1. α-cristobalite SiO2(101) with 4.9 single silanols per nm², C atom (in C7H11HfO2; bonded to 3 H and O) of the adsorbed product of the step O-Hf(MeCp)2(OMe)* + H2O → O-Hf(MeCp)(OH)(OMe)* + MeCpH (earlier: Hf(MeCp)2Me(OMe) binds at O-H and loses Me as CH4), coverage 0.61 per nm²: HSE06 ΔSCF on r²SCAN+rVV10 geometries (remark: its lab check passed, but had no case like this; the product may have lower forms) C 1s binding energy (referenced to the vacuum level of the adsorbate-free surface, calibrated to one measured line) 292.03 eV
2. reaction Mo(PhEt)2* + O* → Mo(cyclo[C(CHCH3)CHCHCHCHCH])(PhEt)* + OH* on Mo(110) precovered with 4.6 O per nm², 1.75 nm² cell, PhEt: ethylbenzene: r²SCAN+rVV10//rev-vdW-DF2 (remark: the same calculation in rev-vdW-DF2 missed its lab check on clean surfaces' barriers; the clean surface's cell may differ in width) transition-state destabilisation relative to the clean surface, both energies referenced to the gas (positive = less stable) 0.79 eV
3. the reaction Ru(PhEt)(chd)* → Ru(chd)* + PhEt* on Ru(0001) precovered with 5.0 O per nm², 1.59 nm² cell, PhEt: ethylbenzene, chd: 1,3-cyclohexadiene: rev-vdW-DF2 (remark: DFT didn't follow the whole path; the saddle is mainly another motion than the bond's breaking) breaking Ru-C bond distance at the TS 2.16 Å, imaginary frequency of the transition state (magnitude, rigid slab) 38 1/cm, q_ads(TS), net Bader charge 0.12 e, ZPE correction to the forward barrier -0.10 eV
4. (0001) face of 4H-SiC with a single hydrogen atom on every outermost silicon, HfCl4 adsorbed, 0.98 nm² cell: HSE06-D3(BJ)//r²SCAN+rVV10 (remark: not checked against measurements; on the hexagonally stacked one of this polytype's two terraces) adsorption energy of the intact molecule, negative when bound -0.53 eV
5. wurtzite Al0.75Sc0.25N with Y on 2.08% of the cation sites, stress-free, one quasi-random Al35Sc12YN48 cell: r²SCAN+rVV10 longitudinal sound velocity v33^D 9.24 km s⁻¹
6. low-density a-InGaZnO4 (ρ = 5.24 g/cm³), O atom (bonded to 1 In, 1 Ga and 1 Zn; 3.17 Å from the defect) at an O vacancy holding two H (charge 0; as two H on metals; the missing O was bonded to 2 In and 2 Zn; nearest metals In at 1.9 Å, In at 2.2 Å, Zn at 2.3 Å, Zn at 2.3 Å and Ga at 3.4 Å): HSE06 on r²SCAN geometries (remark: such values missed their lab check; a learned potential made the glass; the sign means little, as η is near 1) ¹⁷O quadrupole coupling constant (C_Q) 3.02 MHz
7. gas-phase dissociative electron attachment e⁻ + TiCp(OH) → Ti(OH) + Cp⁻: r²SCAN-D4//ωB97X-D3(BJ) (remark: not checked against measurements; a ground state's spin is unsure) 0 K thermochemical threshold energy 2.70 eV
8. a-InGaZnO (In:Ga:Zn = 4:1:1), O atom (of a hydroxyl; neighbours Zn at 2.02 Å (which has 4 O), In at 2.25 Å (5 O), In at 2.40 Å (5 O); H at 0.992 Å; 0.99 Å from the defect) at interstitial H (charge +1; as a hydroxyl; nearest metals Zn at 2.5 Å, In at 2.6 Å, Ga at 2.6 Å, In at 2.7 Å and In at 3.0 Å): HSE06 ΔSCF on r²SCAN geometries (remark: a learned potential made the glass; without the cell's charged background, about 0.2 eV higher per unit of positive charge) oxygen 1s core-level binding energy minus its mean value in the film without defects 1.48 eV
9. hydroxylated α-Al2O3(0001) slab carrying 15.3 bridging OH groups per square nanometer of surface, N atom (bonded to 2 C and Zr; accepting an H bond from O; one of 3 alike) of intact adsorbed Zr(NMe2)4, coverage 0.73 per nm²: PBEsol ΔSCF on r²SCAN+rVV10 geometries (remark: its lab check passed, but had no case like this) N 1s binding energy (referenced to the vacuum level of the adsorbate-free surface, calibrated to one measured line) 402.11 eV
10. breakdown of Al(CH2CHCH2)(CH3)2 already adsorbed on Al/Ni-terminated NiAl(110) into Al(CH2CHCH2)(CH3)* and CH3*: rev-vdW-DF2 breaking Al-C bond distance at the TS 2.89 Å, imaginary frequency of the transition state (magnitude, rigid slab) 70 1/cm, q_ads(TS), net Bader charge -0.14 e, ZPE correction to the forward barrier -0.03 eV
11. (111) face of bare copper, ordered monolayer of the thiol C6H6S (R-SH → RS* + ½ H2, R = phenyl), 5.21 molecules per nm², 2 per cell: rev-vdW-DF2 (remark: this kind of calculation missed its lab check; without the metal adatoms that real thiolates bind; such tilts were far too large) average cant angle of the tails, measured from the surface normal 17.5 °
12. amorphous HfO2 surface with an OH density of 6.7 nm⁻², reaction [C6H5N]H* + Ru(EtCp)2 → [C6H5N]Ru(EtCp)* + EtCpH (Ru(EtCp)2 = bis(ethylcyclopentadienyl)ruthenium) at a full inhibitor layer of aniline (bound by aniline + OH* → C6H6N* + H2O; 4.2 per nm²), less one molecule per cell,, 1.19 nm² cell, gas at 10 Pa: transition-state theory on r²SCAN+rVV10 (remark: not checked against measurements; one patch of a glass that a learned potential made; with estimated vibrations) log10 of net reaction events per site per second at 150 °C, disregarding competing reactions -26.4, log10 of net reaction events per site per second at 250 °C, disregarding competing reactions -21.7, log10 of net reaction events per site per second at 350 °C, disregarding competing reactions -18.5
13. CH3CH2CH2CH2* dissociation to CH3CH2CH2CH* + H* at the (211) surface of rhodium: optB88-vdW//rev-vdW-DF2 (remark: the same calculation in rev-vdW-DF2 missed its lab check) barrier height from the adsorbed reactant to the transition state 0.34 eV
14. attack of H3PO4 on Si(OH)3-OAl(OH)2(H2O) (a cluster representing aluminum silicate) that breaks the Si–O bond in water, 3 further explicit waters, etchant at 1 mol/L, associative path: B3LYP-D4/C-PCM (remark: this method missed its lab check; the metal has fewer neighbors than in many solids, so may react far more easily than its film; the metal may hold too few waters; forms with a further bridge, which can be much lower, were left out) rise in G at 25 °C evaluated between the same two points as the ωB97M-V barrier 72.2 kJ/mol
15. a-InGaO (In:Ga = 1:1), O atom (neighbours Ga at 1.89 Å (which has 4 O), In at 2.05 Å (4 O), In at 2.10 Å (5 O); 2.53 Å from the defect) at an O vacancy (charge +2; the missing O was bonded to 3 In and 1 Ga; nearest metals In at 2.2 Å, Ga at 2.3 Å, In at 2.5 Å, In at 2.6 Å and Ga at 3.8 Å): HSE06 on r²SCAN geometries (remark: such values missed their lab check; a learned potential made the glass) ¹⁷O quadrupole coupling constant (C_Q) 6.34 MHz, EFG asymmetry parameter η 0.47
16. 4 ML WS2 with layer sequence (AbA)(BcB)(CaC)(BcB), sites lettered from the bottom, anions in capitals: HSE06 on r²SCAN+rVV10 geometries (remark: not checked against measurements) projected weight of the lowest-energy conduction band state on layer 1 from the bottom 100 %, projected weight of the lowest-energy conduction band state on layer 2 from the bottom 0.00 %, projected weight of the lowest-energy conduction band state on layer 3 from the bottom 0.00 %, projected weight of the lowest-energy conduction band state on layer 4 from the bottom 0.00 %
17. Ge-I, cobalt at a substitutional site, net spin 2 μB at charge -1 and 3 μB at charge -2: DFT (r2SCAN) (remark: depends on the cell's size; this level is far from its measurements; this method missed its lab check) charge-state transition level (-1/-2) referenced to the VBM 0.31 eV, charge-state transition level (-1/-2) under the CBM 0.13 eV [expt.: Ge (Fd-3m): defect level above the valence band = 0.25 eV (for Co, acceptor, second of three levels), defect level below the conduction band = 0.31 eV (for Co, double acceptor, doubly charged A2-, resistivity)]
18. a-InGaZnO (In:Ga:Zn = 5:1:6), In atom (bonded to 4 O at 2.05 to 2.12 Å), defect-free, quenched sample 4: HSE06 on r²SCAN geometries (remark: such values missed their lab check, which had only other elements; a learned potential made the glass) ¹¹⁵In NMR quadrupolar coupling parameter C_Q 184 MHz
19. Mo-terminated A15 Mo3Al(001) / 8.2 F atoms per nm² / AlMo2-terminated A15 Mo3Al(001) junction, listed from the bottom up, close-packed rows parallel: r²SCAN + Landauer transport (remark: this method missed its lab check on sharp joins of pure metals; an idealized interface; it has moments that may be an artifact; a lower structure may exist) areal resistance 3.18 fΩ m², average probability of electron reflection 64.2 %, area-normalised Landauer conductance, G/A 0.2020 ×10¹⁵ S/m²
20. Ir(111) with adsorbed C2: RPBE//rev-vdW-DF2 (remark: the same calculation in rev-vdW-DF2 missed its lab check) formation energy ΔEf with respect to gaseous CH4 and H2 4.35 eV
21. Si(100)-(2×1), with one H on each dimer atom, band of the symmetric Si-O stretch of O bonded to C and Si (mixed with the Si-C stretch of CH2 bonded to C and Si; one mode per cell) at the reacting site after the step Si-H* + Si(nPr)(OMe)3 → Si-Si(nPr)(OMe)2* + MeOH, 1.2 nm² cell: rev-vdW-DF2 (remark: the product may have lower forms) ω_harm 736 1/cm
22. gaseous SnMe3(iPr), name: isopropyltrimethyltin: ωB97X-D3(BJ) min. Sn-C distance (centre to ligand) 2.137 Å, longest center-to-ligand Sn–C distance 2.147 Å, smallest C–Sn–C valence angle 108 °, max. bond angle C-Sn-C 110 °
23. bcc W Σ3 (111)[1-10] symmetric tilt grain boundary containing H solute, most stable interstitial site, one solute atom per 0.70 nm²: DFT (r2SCAN) (remark: this method missed its lab check) segregation energy relative to an interstitial site in bulk W (negative = favorable segregation) -1.18 eV
24. CH3O/RhAl(110), Al/Rh-terminated surface, 1.01 nm² cell: rev-vdW-DF2 (remark: not checked against measurements) coverage-dependent average formation energy per adsorbate, θ = 1.0 nm⁻², relative to CH4, H2O and H2 in the gas phase 0.26 eV, coverage-dependent average formation energy per adsorbate, θ = 2.0 nm⁻², relative to CH4, H2O and H2 in the gas phase 0.24 eV, coverage-dependent average formation energy per adsorbate, θ = 4.0 nm⁻², relative to CH4, H2O and H2 in the gas phase 0.24 eV, coverage-dependent average formation energy per adsorbate, θ = 5.9 nm⁻², relative to CH4, H2O and H2 in the gas phase 0.30 eV, coverage-dependent average formation energy per adsorbate, θ = 6.9 nm⁻², relative to CH4, H2O and H2 in the gas phase 0.34 eV
25. gadolinium-doped wurtzite GaN (16.7% of cation sites), (0001) film at 0% biaxial strain, one quasi-random Ga40Gd8N48 cell: r²SCAN+rVV10 (remark: not checked against measurements) κ⊥ (static, perpendicular to c, fixed strain) 10.85, static dielectric constant along c at fixed strain 12.64
26. wurtzite-type Al0.75Sc0.25N doped with calcium on 2.08% of the cation sites and oxygen on 2.08% of the anion sites, stress-free, one quasi-random Al35Sc12CaN47O cell: r²SCAN+rVV10 κ⊥ (static, perpendicular to c, fixed strain) 9.13, static dielectric constant along c at fixed strain 12.23
27. pre-reaction complex of the gas-phase ligand exchange MoO2Br2 + AlI3 → MoO2BrI + AlBrI2, singlet: ωB97X-D3(BJ) separation of the aluminum and bromine atoms between which the reaction forms a bond 4.37 Å, MBO(Al–Br) for the bond formed during the reaction 0.00
28. a-InGaZnO (In:Ga:Zn = 10:1:1), In atom (bonded to 6 O; 3.42 Å from the defect) at an O vacancy holding two H (charge 0; as two H on metals; the missing O was bonded to 4 In; nearest metals In at 2.1 Å, In at 2.2 Å, In at 2.3 Å, In at 2.3 Å and In at 3.4 Å): DFT (r2SCAN) (remark: not checked against measurements; a learned potential made the glass; with the core hole its sign may differ) In 1s binding energy shift without final-state effects, relative to the In average in the defect-free film 0.12 eV, In 1s binding energy shift in the initial-state approximation, relative to the same atom without the defect 0.00 eV
29. gas-phase reaction Al(Me-amd)(C2H5)2 → AlH(Me-amd)(C2H5) + C2H4, Me-amd: N,N'-dimethylacetamidinate: ωB97M-V//PBE0-D3(BJ) (remark: this method missed its lab check on main-group barriers) activation enthalpy ΔH‡ at 298 K, one step 202.3 kJ/mol
30. surface dissociation step SiH2F* + * → SiH2* + F* on Ni/Si-terminated NiSi(111): r²SCAN+rVV10//rev-vdW-DF2 (remark: not checked against measurements) ΔE of reaction with adsorbates at infinite separation -0.63 eV
31. diamond (C), nitrogen at a substitutional site, neutral, 1 unpaired electron: PBEsol (partly with r²SCAN force constants) + T-matrix and Boltzmann transport (remark: the same calculation in r2SCAN missed its lab check; leaves out scattering by the defect's spin or reorientation; from a small supercell, whose images affect the defect strongly) lattice thermal conductivity (LTC) with 1 × 10^17 defects/cm^3 at T = 300 K 2310 W/mK, phonon thermal conductivity at 300 K and a defect density of 1 × 10¹⁸ cm⁻³ 2270 W/mK, κph (T = 300 K, n_def = 1 × 10¹⁹ cm⁻³) 1970 W/mK, phononic thermal conductivity at 300 K with 1 × 10²⁰ defects per cubic centimeter 1130 W/mK, kL (300 K, defect conc. 1e21 cm⁻³) 478 W/mK
32. β-Si3N4(0001) (NH2: 6.0 nm⁻², NH: 6.0 nm⁻²), etch step (*N)2(*NH)SiF + H2O(g) → (*N)2SiF(OH)···*NH2 (H2O adding across the Si-N back bond (to *NH); biaxially strained by -2%), 1.44 nm² cell: r²SCAN+rVV10 HOMO level of the slab before the etch step (E_vac = 0) -4.36 eV, E_LUMO − E_vac of the slab before reaction -0.57 eV, μ⊥(TS) − μ⊥(initial surface) per cell, positive toward the vacuum -0.05 e Å